{"formula": "I_ad on free-standing ML 2H-MoTe2", "xc": "HSE06", "remark": "a further charge may be stable", "highest stable charge state [e]": 1, "minimum stable charge state [e]": -1}
{"formula": "an O vacancy with added 2 H near the interface of Al2O3 on cation-terminated In0.5Ga0.5As(001)", "case": "0.1 Å into the In0.5Ga0.5As from interface 1, the upper cation-terminated (001) face of In0.5Ga0.5As against Al2O3", "xc": "HISS", "remark": "one site in one model; a metastable level in HSE06; the same calculation in HSE06 missed its lab check", "ε(+1/0) − E_VBM, In0.5Ga0.5As [eV]": 0.07}
{"formula": "InAs (indium monoarsenide)", "sg": "No. 216", "case": "in shear on (110) along [001], other stresses relaxed", "xc": "PBEsol", "Cauchy shear stress at 21% shear strain [GPa]": 6.87, "Cauchy shear stress at 24.5% shear strain [GPa]": 7.67, "Cauchy shear stress at 25.7% shear strain [GPa]": 7.80, "Cauchy shear stress at 26.2% shear strain [GPa]": 7.82, "Cauchy shear stress at 26.7% shear strain [GPa]": 7.73}
{"formula": "amorphous Al2O3 between TiN(001) electrodes", "case": "N atom (bonded to 1 H at 1.04 Å and 3 Ti at 2.14 to 2.16 Å; bonded to the added H; 4.2 Å into the electrode from the electrode's other outer plane) at interstitial H (3.6 Å into the electrode from the electrode's outer plane) in a stack", "xc": "r2SCAN ΔSCF", "remark": "atoms' shifts narrowly missed their lab check; one small model of the interface; the stack has a lower, rebuilt form", "E_B(N 1s, with defect) − E_B(N 1s, same atom without defect) [eV]": 0.87}
{"formula": "interstitial H atom near the interface of HfO2 with GaN(0001)", "case": "1.3 Å into the amorphous HfO2 from interface 1, the Ga face, (0001), of GaN against HfO2, bonded to 1 O at charge +1, bonded to 2 Hf at charge -1", "xc": "HISS", "remark": "one site in one model; shallow levels aren't counted; includes a wider rearrangement of the stack", "equilibrium trap charge state with the Fermi level at E_v of GaN [e]": 1, "q (E_F at GaN CBM) [e]": -1}
{"formula": "OH-terminated anatase TiO2(001) (4.7 terminal OH nm⁻²)", "case": "surface Ti atom (bonded to 5 O, and to F of the adsorbate; 1.7 Å below the adsorbate-free surface's top heavy atom; one of 2 alike) beside intact adsorbed SiF4, coverage 0.78 per nm²", "xc": "r2SCAN+rVV10", "remark": "the real surface's full reconstruction is left out", "smallest bond length d(Ti–O) [angstrom]": 1.77, "maximum Ti–O bond length [angstrom]": 2.06, "length of the Ti-F bond to the adsorbed species [angstrom]": 2.11}
{"formula": "zinc blende Zn0.67Mg0.33O with Se on 2.08% of the anion sites", "case": "stress-free, one quasi-random Zn32Mg16O47Se cell", "xc": "r2SCAN+rVV10", "remark": "not checked against measurements", "relative energy with respect to the wurtzite phase [meV per formula unit]": 26.4}
{"formula": "cubic yttrium sesquioxide", "case": "Ca–Hf complex (Ca_Y–Hf_Y), charge +1, spin 1/2, on the Y site with 6 O at a mean 2.28 Å and the Y site with 6 O at a mean 2.28 Å, about C1 symmetry, nucleus: O with 4 Y at 2.22 to 2.37 Å, 2.99 Å from the atom with the most spin", "xc": "r2SCAN on HSE06 geometries", "¹⁷O NQCC [MHz]": 1.28, "Voronoi atomic spin population ρ [electrons]": 0.065}
{"formula": "Si0.5Ge0.5(100) with all dimers as OH–Si–Ge–H, alternating in orientation along the row", "case": "Zn atom (in C2H5Zn; bonded to C, and to O and Ge of the surface) of reacted ZnEt2 (split into C2H5Zn (on Ge and O) and C2H5 (on Si)), coverage 0.82 per nm²", "xc": "PBEsol ΔSCF on r2SCAN+rVV10 geometries", "remark": "its lab check passed, but had no case like this; one random arrangement of the alloy; its calibration, in a metal, may not carry over; other products may be lower", "Zn 2p3/2 binding energy (referenced to the vacuum level of the adsorbate-free surface, calibrated to one measured line) [eV]": 1026.34}
{"formula": "BN", "sg": "P63mc", "case": "wurtzite structure, in tension along [2-1-10], other stresses relaxed", "xc": "r²SCAN", "transverse strain perpendicular to the loading direction and to [0001] at 15% tensile strain [%]": -1.8}
{"formula": "SiH3Cl adsorbed on bare monoclinic ZrO2(-111)", "case": "coverage 0.75 per nm², reacted: split into SiH3 (on O) and Cl (on Zr), 1 Si-Cl bond opened", "xc": "ωB97M-V//r2SCAN+rVV10", "remark": "not checked against measurements; other products may be lower", "adsorption energy with surface reaction, referenced to the gas-phase molecule (exothermic negative) [eV]": -2.46}
{"formula": "HfC", "sg": "Fm-3m", "case": "interstitial Cl, another low site, Cl takes a site of C and pushes that atom out, Cl next to 6 Hf and 6 C, host C displaced off the lattice sites, 0.04 Å from the nearest ideal C site", "xc": "r²SCAN", "remark": "rough, from a coarse k-mesh", "V_rel [Å^3]": 20.6}